Within HSE06, the (110) surface of orthorhombic CoO₃Rb₂ (Cmce) (d_slab = 7.8 Å) (remark: not the ground state) is found to have a largest spin moment on one atom of 2.776 μB.
tetragonal S₃SeZr₄ (I4mm) was studied in PBEsol, where its density of states within about 0.4 eV of the Fermi level equals 0.609 states/eV per atom.
Sb substituting for Mo (site 1 of 2) in TaWMo2Se8 (Cm) (1 in 4) was studied in r2SCAN+D3(BJ), where its density of states within about 0.4 eV of the Fermi level equals 0.382 states/eV per atom.
Within PBEsol, orthorhombic Ag₂Se₃Si (Cmc2₁) is found to have a bulk modulus of 54 GPa.
Within r2SCAN, the (110) surface of tetragonal Ni₃Pt₂ (I4/mmm) (d_slab = 3.8 Å) is found to have a work function of 5.31 eV.
Within r2SCAN, rhombohedral Ir₃Ru (R-3m) is found to have a volume of 14.1 Å³ per atom.
Within r2SCAN, the (001) surface of NdP (Fm-3m) (11.5 Å film) (remark: doubtful: the cell isn't fully relaxed) is found to have an ionization energy of 3.99 eV.
Within r2SCAN, RbPt2Se3 (R-3m) is found to have a formation energy of -0.77 eV per atom.